First-principles data

fcc copper, (001) slab, d_slab = 3.6 Å
functional: PBE+D3(BJ)
work function: 4.78 eV
measured: work function 4.6 eV (single crystal, (001) face)